Formula  Symmetry  System  Method  Remark  Result  expt.
PdRu₅Zr₆  Immm  -  HSE06  doubtful: it includes the strain energy of another functional's geometry  formation energy -0.8 eV per atom  -
HfZrTa2Nb2  Cm  -  LDA  doubtful: it includes the strain energy of another functional's geometry  energy of mixing from HfTaNb and ZrTaNb in the P3m1 structure 0.858 meV/atom  -
AlPd₅Ta  P4/mmm  Nb substitutional on Ta, substituted fraction x = 1/4  mBEEF  -  density of states within about 0.4 eV of the Fermi level 0.435 states/eV per atom  -
(101̄0)-oriented AlIn₂N₃ surface  P3̄m1  8.2 Å thick  SG4  -  work function 4.9 eV  -
SrNb6Sn6  P6/mmm  neutral Sn vacancy (site 1 of 3), 26-atom cell  PBEsol  -  density of states within about 0.4 eV of the Fermi level 0.763 states/eV per atom  -
Mo₃Ta₄  P6/mmm  -  PET-MAD-S 1.6 (machine-learned potential)  -  volume 17 Å³ per atom  -
Rh  R-3m  -  r2SCAN  -  lattice constant a 2.690 Å; lattice constant c 19.75 Å; density 12.43 g/cm³; mean distance to the nearest neighbour 2.678 Å; shortest distance between two atoms 2.678 Å  Rh (Fm-3m): density = 12.42 g/cm³ (293 K, X-ray)
Cd₂HgSe₂Te  Cm  -  PBEsol  -  formation energy -0.4 eV per atom  -
Nb2Ni2GeSi  P4mm  -  vdW-DF-cx  -  density of states within about 0.4 eV of the Fermi level 0.708 states/eV per atom  -
Hf₃S₁₀V₂  C2/m  isolated sheet, layer number N = 1  rVV10  -  density of states within about 0.2 eV of the Fermi level 0.373 states/eV per atom; spin polarisation near the Fermi level 90.89 %; largest spin moment on one atom 0.968 μB  -
(101̄0)-oriented B₄W surface  P6₃/mmc  7.6 Å thick  PBEsol  -  density of states within about 0.2 eV of the Fermi level 0.267 states/eV per atom  -
AlPd₈  I4/mmm  -  r2SCAN  -  formation energy -0.3 eV per atom  -